Computed values

Calculations on Nd2BC (C2/m) with rev-vdW-DF2 yield a crystal density of 6.08 g/cm3, an energy above the convex hull of competing phases of 0 meV atom⁻¹ and a density of states at the Fermi level of 0.59 per eV per atom.
Calculations on monoclinic Ag2ZnSnSeS3 (Cm, No. 8) with r2SCAN meta-GGA yield a crystal density of 5.04 g/cm3, an energy above the convex hull of competing phases of 25 meV atom⁻¹ and a crystal binding energy relative to isolated atoms of 3.18 eV atom⁻¹.
Calculations on tetragonal CeAg2Si2 (I4/mmm, No. 139) with r2SCAN meta-GGA yield a crystal density of 7.10 g/cm3, an energy above the convex hull of competing phases of -15 meV atom⁻¹, a crystal binding energy relative to isolated atoms of 4.26 eV atom⁻¹ and a density of states at the Fermi level of 0.28 per eV per atom.
Calculations on orthorhombic HfTaN2 (Pbcm, No. 57) with r2SCAN meta-GGA yield a crystal density of 14.53 g/cm3, an energy above the convex hull of competing phases of 102 meV atom⁻¹, a crystal binding energy relative to isolated atoms of 7.51 eV atom⁻¹ and a density of states at the Fermi level of 0.28 per eV per atom.
With r2SCAN meta-GGA, we obtain for tetragonal Ti3NbIr2 (P4mm, No. 99) a crystal density of 10.98 g/cm3, an energy above the convex hull of competing phases of 64 meV atom⁻¹, a crystal binding energy relative to isolated atoms of 6.46 eV atom⁻¹ and a density of states at the Fermi level of 0.30 per eV per atom.
Calculations on tetragonal Hf4In5Al (P4/m, No. 83) with r2SCAN meta-GGA yield a crystal density of 10.42 g/cm3, an energy above the convex hull of competing phases of 30 meV atom⁻¹, a crystal binding energy relative to isolated atoms of 4.37 eV atom⁻¹ and a density of states at the Fermi level of 0.47 per eV per atom.
With r2SCAN meta-GGA, we obtain for tetragonal Pt5InP (P4/mmm, No. 123) a crystal density of 16.88 g/cm3, an energy above the convex hull of competing phases of -26 meV atom⁻¹, a crystal binding energy relative to isolated atoms of 5.39 eV atom⁻¹ and a density of states at the Fermi level of 0.18 per eV per atom.
With r2SCAN meta-GGA, we obtain for orthorhombic Sr2ZnS3 (Pnma, No. 62) a crystal density of 3.94 g/cm3, an energy above the convex hull of competing phases of 36 meV atom⁻¹ and a crystal binding energy relative to isolated atoms of 4.25 eV atom⁻¹.
Calculations on Sc8OsPt2 (C2/m) with r2SCAN meta-GGA yield a crystal density of 6.92 g/cm3, an energy above the convex hull of competing phases of -5 meV atom⁻¹, a crystal binding energy relative to isolated atoms of 5.41 eV atom⁻¹ and a density of states at the Fermi level of 1.09 per eV per atom.
Calculations on polar orthorhombic ZrO2 with r2SCAN meta-GGA yield a crystal density of 5.98 g/cm3, an energy above the convex hull of competing phases of 17 meV atom⁻¹ and a crystal binding energy relative to isolated atoms of 7.50 eV atom⁻¹. In experiments on ZrO2 (phase not stated), the cohesive energy is 7.7 eV per atom (heat of atomization, solid oxide). In experiments on ZrO2 (α, monoclinic, P21/c), the density is 5.68 g/cm³ (293 K).
Calculations on orthorhombic RhCuGa2 (Cmme, No. 67) with r2SCAN meta-GGA yield a crystal density of 9.46 g/cm3, an energy above the convex hull of competing phases of -16 meV atom⁻¹, a crystal binding energy relative to isolated atoms of 4.22 eV atom⁻¹ and a density of states at the Fermi level of 0.11 per eV per atom.
With r2SCAN+rVV10, we obtain for monoclinic Cu2MgSiTe3Se (Cm, No. 8) a crystal density of 5.14 g/cm3, an energy above the convex hull of competing phases of 69 meV atom⁻¹ and a crystal binding energy relative to isolated atoms of 3.51 eV atom⁻¹.
Calculations on calcite-type AlBO3 (R-3c) with r2SCAN+rVV10 yield a crystal density of 3.62 g/cm3, an energy above the convex hull of competing phases of -21 meV atom⁻¹ and a crystal binding energy relative to isolated atoms of 6.73 eV atom⁻¹.
With r2SCAN meta-GGA, we obtain for YTiP (P4/nmm) a crystal density of 4.90 g/cm3, an energy above the convex hull of competing phases of 22 meV atom⁻¹, a crystal binding energy relative to isolated atoms of 5.30 eV atom⁻¹ and a density of states at the Fermi level of 0.52 per eV per atom.
Calculations on hexagonal NdFe4Co (P-6m2, No. 187) with r2SCAN meta-GGA yield a crystal density of 7.73 g/cm3, an energy above the convex hull of competing phases of 110 meV atom⁻¹ and a density of states at the Fermi level of 0.61 per eV per atom.
Calculations on KNa2BN2 (I4/mmm) with r2SCAN meta-GGA yield a crystal density of 2.26 g/cm3, an energy above the convex hull of competing phases of -36 meV atom⁻¹ and a crystal binding energy relative to isolated atoms of 3.78 eV atom⁻¹.